Simulation summary

Q: What does PBEsol on HSE06 geometries give for Cu_{i}–Ba_{Hf} in monoclinic HfO2 in P21/c (charge +1, spin 1, about C1 symmetry, nucleus: O with 1 O at 2.04 Å and 4 Hf at 2.14 to 2.75 Å, 4.88 Å from the atom with the most spin)?
A: The ¹⁷O A_iso is -30.0 MHz, the anisotropic ¹⁷O hyperfine coupling constant b (A∥ = a + 2b) is -37.1 MHz, the CQ(¹⁷O) is -5.89 MHz and the integrated spin magnetization in the atom's Voronoi volume is 0.460 electrons.

Q: What does r²SCAN on HSE06 geometries give for Zr_{Al}–F_{O} in alpha-Al2O3 in R-3c (charge -1, spin 1/2, about C1 symmetry, nucleus: O with 4 Al at 1.86 to 1.99 Å, 3.27 Å from the atom with the most spin) (remark: in a test radical the isotropic part was over 25% off the all-electron value)?
A: The ¹⁷O A_iso is -22.9 MHz and the anisotropic ¹⁷O hyperfine coupling constant b (A∥ = a + 2b) is -2.57 MHz.

Task: estimate the DD-PBE0 on HSE06 geometries result for the point defect Ca_{Ga} in β-Ga2O3 in C2/m (charge 0, spin 1/2, on the Ga site with 6 O at a mean 2.00 Å, about C1 symmetry, nucleus: O with 3 Ga at 1.84 to 1.97 Å, 2.81 Å from the atom with the most spin).
Answer: ¹⁷O A_iso -12.1 MHz, anisotropic ¹⁷O hyperfine coupling constant b (A∥ = a + 2b) -9.47 MHz, CQ(¹⁷O) 4.36 MHz and integrated spin magnetization in the atom's Voronoi volume 0.052 electrons

Q: What does HSE06 give for Ta_{Zr}–Sr_{Zr} in baddeleyite (ZrO2) (charge -2, spin 1/2, about C1 symmetry, nucleus: O with 1 Zr at 1.99 Å, 1 Ta at 2.00 Å and 1 Sr at 2.44 Å, 2.0 Å from the atom with the most spin)?
A: The ¹⁷O A_iso is 6.45 MHz, the anisotropic ¹⁷O hyperfine coupling constant b (A∥ = a + 2b) is -2.23 MHz, the integrated spin magnetization in the atom's Voronoi volume is 0.033 electrons, the spin-up minus spin-down s occupation in the atom's PAW sphere is -0.001 electrons and the atomic p spin population ρp (PAW sphere) is -0.005 electrons.